Calculated properties

Rb2Hg3Sn2F12 (rubidium mercury tin fluoride) (C2/m) by r2SCAN+rVV10 => density 6.03 g/cm³, cohesive energy 3.58 eV/atom
SnI2Cl6 (I4/m), element: Sn by DFT-r2SCAN => range of the isomer shifts of ¹¹⁹Sn's sites 0.00 mm/s, quadrupole splitting of ¹¹⁹Sn 1.59 mm/s
K3PtGe4 (potassium platinum germanide) (Pmmn) by r2SCAN+rVV10 => spin polarisation of the current, negative for the minority spin 0.0 %, root-mean-square Fermi velocity 8.06 10⁵ m/s, lowest plasma frequency of any direction 0.26 eV, resistivity times mean free path 37.7 10⁻¹⁶ Ω m², resistivity times mean free path, along the best axis 14.1 10⁻¹⁶ Ω m², highest plasma frequency 5.42 eV
NaSnF3 (P63mc) by r2SCAN, for one domain at 0 K => size of the longitudinal piezoelectric coefficient d along c 12.5 pC/N